Relaxed structures from a DFT study of Sb on Al's site at the Al core of the 90° Shockley partial in AlSb (F-43m)

They can include metastable forms and reference structures, such as a clean host or a free molecule. Learned potentials proposed many of the starting structures, and made any amorphous part.

The defect in the dipole's cell (Al287Sb289, charge +2), relaxed in r2SCAN:
576
Lattice="21.3824 -21.4636 0.0156 23.9224 21.4636 -0.0279 0 0 17.4789" pbc="T T T"
Sb 22.238 -18.334 0.012
Al 24.733 -17.425 0.015
Sb 24.629 -14.751 0.01
Sb 17.069 -14.746 0.012
Al 19.598 -13.852 0.013
Al 27.116 -13.812 0.005
Sb 11.958 -11.182 0.022
Sb 19.565 -11.171 0.011
Sb 27.09 -11.151 0.003
Al 22.093 -10.28 0.009
Sb 22.131 -7.601 0.01
Sb 29.623 -7.62 0.002
Al 32.134 -6.758 0.024
Al 9.383 -6.731 0.013
Al 17.116 -6.704 0.003
Al 24.657 -6.701 0.006
Sb 32.194 -4.081 0.023
Sb 9.117 -4.025 0.006
Sb 24.787 -4.021 0.005
Al 4.156 -3.107 0.012
Al 19.83 -3.118 0.002
Al 27.315 -3.115 -0.003
Sb 20.184 -0.459 -0.001
Al 1.215 0.459 0.021
Sb 23.038 3.131 0
Sb 38.584 3.086 0.013
Sb 15.647 3.274 0
Al 25.576 4.042 -0.001
Al 41.107 4.037 -0.009
Al 18.145 4.09 0.006
Sb 33.326 6.648 0.036
Sb 18.208 6.741 0.01
Sb 25.693 6.717 0.002
Al 20.711 7.619 0.002
Al 28.229 7.602 0.008
Al 35.87 7.567 0.002
Sb 13.215 10.251 -0.012
Sb 20.729 10.284 0.007
Sb 28.267 10.286 0.002
Al 15.72 11.117 0.03
Al 23.231 11.187 -0.003
Al 30.8 11.17 0.015
Sb 23.188 13.863 -0.007
Sb 30.764 13.868 -0.004
Al 18.183 14.669 -0.008
Al 25.695 14.761 -0.01
Sb 25.574 17.436 -0.021
Al 20.542 18.312 -0.019
Sb 3.773 -0.445 0.089
Al 8.6 0.471 0.058
Al 33.304 3.943 0.091
Sb 15.692 13.775 0.076
Al 34.714 -3.284 0.216
Al 15.145 0.685 0.322
Sb 35.246 -0.672 0.737
Al 12.805 0.706 1.448
Sb 37.891 -0.669 1.932
Al 13.261 -6.691 2.121
Sb 31.345 -0.505 2.13
Al 26.484 0.466 2.108
Sb 11.944 3.192 2.068
Al 9.473 7.636 2.127
Sb 18.482 -18.321 2.194
Al 20.993 -17.417 2.198
Sb 20.87 -14.745 2.195
Sb 28.361 -14.713 2.173
Al 15.754 -13.896 2.198
Al 23.382 -13.852 2.193
Sb 15.754 -11.191 2.193
Sb 23.344 -11.178 2.19
Sb 30.829 -11.179 2.17
Al 33.349 -10.362 2.185
Al 10.691 -10.258 2.212
Al 18.296 -10.287 2.198
Al 25.853 -10.275 2.192
Sb 33.337 -7.715 2.189
Sb 18.342 -7.595 2.205
Sb 25.883 -7.604 2.189
Sb 10.697 -7.533 2.213
Al 20.888 -6.704 2.196
Al 28.397 -6.725 2.183
Sb 5.477 -3.998 2.201
Sb 13.423 -3.963 2.175
Sb 21.025 -4.023 2.205
Sb 28.496 -4.048 2.182
Al 38.257 -3.311 2.191
Al 31.006 -3.181 2.203
Al 23.57 -3.11 2.187
Al 16.081 -3.031 2.164
Sb 23.923 -0.444 2.168
Al 5.082 0.476 2.25
Al 19.086 0.463 2.224
Al 42.785 0.476 2.151
Sb 4.594 3.126 2.183
Sb 19.311 3.131 2.193
Sb 26.843 3.13 2.173
Al 37.18 3.89 2.195
Al 21.823 4.036 2.191
Al 29.42 3.998 2.182
Al 7.048 4.095 2.155
Al 14.397 4.166 2.156
Sb 37.133 6.612 2.18
Sb 21.933 6.708 2.189
Sb 29.506 6.688 2.186
Sb 14.457 6.802 2.19
Al 16.972 7.612 2.196
Al 24.447 7.617 2.188
Al 32.06 7.556 2.231
Sb 16.977 10.265 2.211
Sb 24.485 10.295 2.185
Sb 32.087 10.267 2.202
Al 19.473 11.16 2.192
Al 27.005 11.193 2.187
Sb 19.43 13.827 2.191
Sb 26.976 13.876 2.179
Al 21.92 14.74 2.18
Al 29.498 14.781 2.192
Sb 21.797 17.413 2.167
Al 24.281 18.332 2.163
Sb 23.924 21.002 2.168
Al 35.831 -6.863 2.302
Al 7.978 -3.002 2.305
Sb 16.584 -0.42 2.268
Sb 34.535 3.034 2.325
Sb 35.793 -4.212 2.429
Sb 7.698 -0.34 2.417
Al 33.791 0.453 2.661
Sb 12.776 -0.4 3.947
Al 38.898 0.454 4.234
Al 12.123 -2.97 4.327
Sb 27.596 -0.457 4.333
Sb 41.484 -0.462 4.274
Al 30.101 0.459 4.259
Sb 15.558 3.118 4.317
Al 41.101 4.028 4.343
Al 10.736 4.13 4.288
Sb 10.724 6.781 4.298
Sb 25.557 17.422 4.347
Al 20.543 18.334 4.345
Sb 22.247 -18.331 4.382
Al 24.743 -17.424 4.388
Sb 17.066 -14.757 4.377
Sb 24.626 -14.756 4.378
Al 19.596 -13.861 4.378
Al 27.123 -13.858 4.375
Sb 11.959 -11.19 4.391
Sb 19.568 -11.18 4.377
Sb 27.076 -11.195 4.373
Al 22.094 -10.287 4.375
Al 29.581 -10.328 4.361
Al 14.488 -10.249 4.368
Sb 29.575 -7.675 4.369
Sb 22.135 -7.61 4.375
Sb 14.518 -7.528 4.359
Al 32.096 -6.897 4.375
Al 17.085 -6.668 4.385
Al 24.656 -6.703 4.372
Al 9.44 -6.553 4.404
Sb 32.09 -4.262 4.365
Sb 39.482 -4.105 4.404
Sb 17.186 -3.978 4.417
Sb 24.784 -4.028 4.369
Sb 9.472 -3.816 4.405
Al 4.133 -3.123 4.386
Al 19.786 -3.099 4.386
Al 27.306 -3.129 4.364
Sb 3.77 -0.456 4.372
Al 15.288 0.436 4.422
Al 1.241 0.467 4.352
Al 22.732 0.462 4.391
Sb 23.053 3.128 4.371
Sb 30.668 3.093 4.394
Sb 38.559 3.113 4.361
Sb 8.24 3.27 4.361
Al 18.065 4.013 4.369
Al 25.59 4.037 4.361
Sb 33.322 6.638 4.443
Sb 18.174 6.684 4.379
Sb 25.708 6.718 4.366
Al 13.219 7.649 4.371
Al 20.681 7.585 4.372
Al 28.243 7.613 4.367
Al 35.87 7.557 4.374
Sb 13.21 10.293 4.376
Sb 20.714 10.255 4.371
Sb 28.291 10.305 4.366
Al 15.73 11.108 4.404
Al 23.216 11.17 4.37
Al 30.825 11.216 4.378
Sb 15.712 13.755 4.447
Sb 23.176 13.846 4.364
Sb 30.832 13.927 4.366
Al 18.185 14.689 4.386
Al 25.682 14.747 4.362
Sb 20.173 -0.442 4.459
Al 33.291 3.93 4.511
Al 34.51 -3.309 4.607
Al 8.823 0.687 4.704
Sb 34.009 -0.687 5.145
Al 11.179 0.67 5.786
Sb 31.353 -0.675 6.312
Sb 11.919 3.171 6.446
Sb 15.772 -11.155 6.55
Sb 30.833 -11.183 6.545
Al 30.959 -3.306 6.539
Sb 37.898 -0.514 6.472
Al 26.468 0.482 6.541
Al 42.767 0.462 6.462
Al 14.413 4.047 6.515
Sb 14.441 6.71 6.535
Al 9.481 7.625 6.5
Sb 26.963 13.854 6.543
Al 21.919 14.745 6.547
Al 29.481 14.757 6.545
Sb 21.8 17.423 6.532
Al 24.287 18.34 6.533
Sb 23.945 21.015 6.504
Sb 18.457 -18.333 6.559
Al 20.975 -17.431 6.565
Sb 20.858 -14.755 6.567
Sb 28.362 -14.712 6.573
Al 23.373 -13.863 6.565
Al 15.796 -13.846 6.562
Sb 23.332 -11.188 6.564
Al 18.311 -10.273 6.559
Al 25.842 -10.29 6.556
Al 33.341 -10.331 6.577
Al 10.692 -10.246 6.574
Sb 33.333 -7.682 6.586
Sb 18.353 -7.59 6.557
Sb 25.863 -7.622 6.56
Sb 10.705 -7.529 6.574
Al 35.84 -6.853 6.641
Al 28.378 -6.764 6.558
Al 20.896 -6.704 6.558
Al 13.25 -6.604 6.555
Sb 28.445 -4.099 6.558
Sb 5.459 -4.03 6.554
Sb 21.032 -4.029 6.558
Sb 13.322 -3.893 6.555
Al 38.219 -3.195 6.566
Al 7.961 -3.053 6.57
Al 23.577 -3.115 6.555
Al 15.935 -3.025 6.612
Sb 23.946 -0.454 6.567
Sb 7.368 -0.436 6.643
Al 4.878 0.46 6.599
Al 18.851 0.46 6.622
Sb 4.595 3.133 6.557
Sb 19.279 3.114 6.557
Sb 26.825 3.144 6.556
Al 21.804 4.018 6.55
Al 29.385 4.031 6.553
Al 37.276 4.014 6.581
Al 7.061 4.096 6.572
Sb 21.924 6.695 6.555
Sb 29.494 6.712 6.56
Sb 37.191 6.701 6.557
Al 16.947 7.581 6.564
Al 24.442 7.6 6.55
Al 32.043 7.591 6.598
Sb 16.968 10.241 6.586
Sb 24.479 10.279 6.552
Sb 32.083 10.291 6.569
Al 19.47 11.134 6.557
Al 26.999 11.174 6.551
Sb 19.439 13.798 6.555
Sb 35.806 -4.202 6.719
Sb 34.739 3.084 6.701
Sb 16.237 -0.361 6.771
Al 35.47 0.498 7.025
Sb 11.141 -0.432 8.288
Al 11.782 -3.025 8.628
Al 39.148 0.445 8.603
Al 30.363 0.455 8.614
Al 10.746 4.109 8.639
Sb 22.239 -18.335 8.75
Sb 24.631 -14.753 8.749
Al 27.118 -13.813 8.743
Sb 27.091 -11.152 8.743
Al 14.495 -10.268 8.737
Al 22.091 -10.278 8.748
Al 29.606 -10.29 8.732
Sb 14.542 -7.571 8.709
Sb 29.624 -7.623 8.743
Al 17.097 -6.692 8.742
Al 24.654 -6.7 8.746
Sb 39.475 -4.133 8.724
Sb 17.232 -4.015 8.739
Sb 24.784 -4.021 8.746
Al 4.159 -3.117 8.749
Al 19.802 -3.12 8.743
Al 27.313 -3.115 8.737
Sb 20.177 -0.463 8.738
Sb 27.771 -0.455 8.663
Sb 41.652 -0.47 8.683
Al 22.705 0.464 8.724
Sb 8.303 3.129 8.721
Sb 23.034 3.128 8.74
Sb 30.7 3.113 8.711
Sb 15.645 3.269 8.734
Al 25.571 4.039 8.739
Al 41.106 4.039 8.731
Al 18.139 4.089 8.745
Sb 18.208 6.74 8.749
Sb 25.69 6.714 8.742
Sb 10.717 6.757 8.681
Al 13.223 7.603 8.718
Al 20.709 7.618 8.742
Al 28.225 7.598 8.747
Al 35.869 7.574 8.742
Sb 13.216 10.252 8.727
Sb 20.728 10.283 8.746
Sb 28.263 10.28 8.742
Al 23.23 11.186 8.736
Sb 23.185 13.861 8.732
Sb 30.765 13.858 8.735
Al 18.183 14.669 8.731
Al 25.692 14.759 8.729
Sb 25.574 17.434 8.718
Al 20.543 18.312 8.72
Al 24.734 -17.427 8.751
Sb 17.068 -14.744 8.752
Al 19.597 -13.85 8.753
Sb 11.957 -11.176 8.762
Sb 19.563 -11.168 8.751
Sb 22.128 -7.599 8.751
Al 32.135 -6.759 8.764
Al 9.359 -6.673 8.755
Sb 32.195 -4.081 8.763
Sb 9.271 -3.993 8.753
Sb 3.764 -0.453 8.82
Al 8.653 0.446 8.785
Al 1.213 0.457 8.758
Sb 38.583 3.087 8.753
Al 33.304 3.944 8.83
Sb 33.327 6.65 8.776
Al 15.72 11.118 8.77
Al 30.794 11.171 8.755
Sb 15.693 13.776 8.815
Al 34.715 -3.284 8.956
Al 15.115 0.684 9.047
Sb 35.247 -0.672 9.476
Al 12.744 0.675 10.098
Sb 37.891 -0.669 10.672
Sb 13.33 -3.899 10.752
Al 26.481 0.466 10.847
Sb 11.943 3.166 10.801
Sb 18.481 -18.322 10.932
Al 20.993 -17.417 10.935
Sb 20.869 -14.745 10.933
Sb 28.363 -14.719 10.91
Al 15.752 -13.891 10.937
Al 23.382 -13.852 10.93
Sb 15.751 -11.185 10.928
Sb 23.343 -11.178 10.929
Sb 30.832 -11.189 10.913
Al 33.349 -10.364 10.924
Al 18.292 -10.281 10.937
Al 25.852 -10.276 10.93
Al 10.69 -10.241 10.948
Sb 33.338 -7.717 10.93
Sb 18.335 -7.59 10.941
Sb 25.883 -7.605 10.928
Sb 10.705 -7.523 10.931
Al 20.881 -6.702 10.936
Al 28.396 -6.725 10.923
Al 13.255 -6.605 10.851
Sb 5.479 -4 10.941
Sb 21.014 -4.021 10.941
Sb 28.496 -4.048 10.921
Al 38.258 -3.311 10.93
Al 31.006 -3.181 10.942
Al 15.976 -3.056 10.895
Al 23.562 -3.109 10.927
Sb 31.346 -0.505 10.87
Sb 23.919 -0.444 10.907
Al 42.784 0.475 10.891
Sb 4.596 3.123 10.917
Sb 19.303 3.123 10.931
Sb 26.842 3.13 10.912
Al 37.18 3.892 10.935
Al 21.815 4.031 10.93
Al 29.42 3.998 10.921
Al 7.052 4.088 10.869
Al 14.387 4.156 10.887
Sb 37.133 6.613 10.918
Sb 21.93 6.704 10.928
Sb 29.506 6.688 10.924
Sb 14.455 6.793 10.926
Al 9.478 7.623 10.866
Al 16.969 7.609 10.933
Al 24.443 7.614 10.927
Sb 24.482 10.292 10.925
Sb 32.089 10.269 10.938
Al 19.472 11.158 10.931
Al 27.001 11.19 10.924
Sb 19.429 13.825 10.931
Sb 26.972 13.872 10.917
Al 21.918 14.739 10.919
Al 29.492 14.782 10.918
Sb 21.796 17.412 10.907
Al 24.281 18.33 10.9
Sb 23.922 21.001 10.906
Al 35.831 -6.864 11.042
Al 7.994 -3.038 10.957
Sb 16.563 -0.442 10.986
Al 5.072 0.469 10.975
Al 19.061 0.452 10.956
Al 32.06 7.559 10.969
Sb 16.975 10.262 10.95
Sb 7.669 -0.372 11.114
Sb 34.535 3.035 11.065
Sb 35.794 -4.213 11.168
Al 33.792 0.453 11.401
Sb 12.812 -0.404 12.627
Al 12.115 -2.97 12.946
Sb 41.484 -0.463 13.014
Al 30.1 0.46 12.998
Al 38.899 0.453 12.974
Al 10.728 4.102 13.008
Sb 10.728 6.759 13.044
Sb 22.247 -18.331 13.119
Al 24.742 -17.424 13.118
Sb 17.066 -14.757 13.114
Sb 24.625 -14.757 13.116
Al 19.596 -13.861 13.116
Al 27.122 -13.86 13.109
Sb 11.959 -11.19 13.124
Sb 19.567 -11.18 13.114
Sb 27.076 -11.197 13.111
Al 22.094 -10.287 13.113
Al 29.581 -10.33 13.098
Al 14.487 -10.245 13.105
Sb 29.575 -7.677 13.107
Sb 22.134 -7.61 13.112
Sb 14.514 -7.523 13.068
Al 32.095 -6.898 13.114
Al 17.081 -6.665 13.127
Al 24.655 -6.703 13.11
Al 9.438 -6.554 13.11
Sb 32.09 -4.262 13.104
Sb 39.481 -4.107 13.144
Sb 17.172 -3.974 13.125
Sb 24.783 -4.028 13.105
Sb 9.467 -3.814 13.109
Al 4.128 -3.125 13.106
Al 19.777 -3.098 13.125
Al 27.305 -3.128 13.101
Sb 3.765 -0.457 13.105
Sb 27.596 -0.456 13.071
Al 15.304 0.444 13.142
Al 1.237 0.466 13.091
Al 22.726 0.461 13.129
Sb 15.557 3.122 13.052
Sb 23.051 3.128 13.109
Sb 30.668 3.093 13.133
Sb 38.559 3.113 13.1
Sb 8.225 3.271 13.093
Al 18.066 4.015 13.106
Al 25.589 4.036 13.099
Al 41.102 4.028 13.082
Sb 18.173 6.685 13.117
Sb 25.707 6.717 13.105
Al 13.219 7.64 13.107
Al 20.681 7.585 13.111
Al 28.242 7.613 13.105
Al 35.871 7.556 13.112
Sb 13.208 10.286 13.116
Sb 20.713 10.255 13.111
Sb 28.29 10.305 13.103
Al 15.728 11.104 13.143
Al 23.215 11.17 13.109
Al 30.825 11.216 13.111
Sb 23.175 13.845 13.104
Sb 30.831 13.927 13.096
Al 18.183 14.687 13.126
Al 25.681 14.746 13.098
Sb 25.553 17.42 13.089
Al 20.542 18.333 13.084
Sb 20.165 -0.441 13.191
Sb 33.322 6.638 13.181
Sb 15.711 13.752 13.187
Al 34.511 -3.31 13.346
Al 33.29 3.93 13.25
Al 8.755 0.676 13.376
Sb 34.009 -0.688 13.884
Al 11.147 0.686 14.344
Sb 31.353 -0.675 15.05
Sb 13.383 -3.944 15.162
Al 7.931 -3.026 15.217
Sb 37.898 -0.514 15.211
Al 42.767 0.461 15.203
Sb 11.905 3.145 15.205
Al 9.48 7.621 15.236
Sb 23.946 21.016 15.246
Sb 18.457 -18.333 15.298
Al 20.976 -17.431 15.303
Sb 20.858 -14.756 15.305
Sb 28.358 -14.709 15.312
Al 23.373 -13.864 15.303
Al 15.798 -13.85 15.3
Sb 15.774 -11.159 15.283
Sb 23.332 -11.189 15.302
Sb 30.832 -11.185 15.282
Al 10.692 -10.264 15.309
Al 18.314 -10.277 15.298
Al 25.842 -10.291 15.293
Al 33.341 -10.333 15.315
Sb 33.333 -7.684 15.325
Sb 18.358 -7.594 15.291
Sb 25.863 -7.623 15.297
Sb 10.696 -7.54 15.29
Al 28.377 -6.763 15.295
Al 13.252 -6.679 15.289
Al 20.901 -6.705 15.297
Sb 28.445 -4.099 15.295
Sb 5.444 -4.033 15.293
Sb 21.037 -4.03 15.289
Al 30.959 -3.306 15.277
Al 38.219 -3.196 15.306
Al 23.581 -3.115 15.292
Sb 23.945 -0.453 15.303
Al 4.862 0.464 15.333
Al 26.468 0.482 15.28
Sb 4.586 3.136 15.295
Sb 19.282 3.12 15.295
Sb 26.825 3.144 15.294
Al 14.412 4.03 15.256
Al 21.809 4.021 15.289
Al 29.385 4.031 15.292
Al 37.276 4.013 15.32
Al 7.049 4.1 15.304
Sb 14.433 6.697 15.275
Sb 21.926 6.697 15.294
Sb 29.494 6.713 15.299
Sb 37.191 6.699 15.295
Al 16.943 7.573 15.303
Al 24.444 7.602 15.289
Al 32.043 7.588 15.337
Sb 16.964 10.234 15.325
Sb 24.481 10.28 15.291
Sb 32.08 10.289 15.305
Al 19.467 11.131 15.297
Al 27.001 11.175 15.288
Sb 19.438 13.796 15.295
Sb 26.964 13.856 15.282
Al 21.918 14.744 15.286
Al 29.484 14.754 15.272
Sb 21.798 17.422 15.272
Al 24.285 18.34 15.272
Al 35.839 -6.855 15.38
Al 16.01 -2.999 15.352
Sb 7.363 -0.419 15.374
Al 18.865 0.467 15.361
Sb 34.739 3.084 15.44
Sb 35.806 -4.203 15.459
Sb 16.241 -0.339 15.507
Al 35.47 0.497 15.764
Sb 11.179 -0.193 16.971
Al 39.148 0.444 17.343
Sb 14.558 -7.589 17.447
Sb 11.797 -3 17.391
Sb 27.771 -0.455 17.401
Sb 41.651 -0.47 17.423
Al 30.363 0.454 17.353
Al 10.734 4.116 17.39
Sb 10.714 6.763 17.421
Al 14.502 -10.29 17.475
Al 29.604 -10.287 17.467
Sb 39.474 -4.134 17.463
Sb 17.26 -4.025 17.475
Al 22.713 0.467 17.464
Sb 30.7 3.113 17.45
Sb 8.287 3.15 17.467
Al 13.224 7.602 17.458
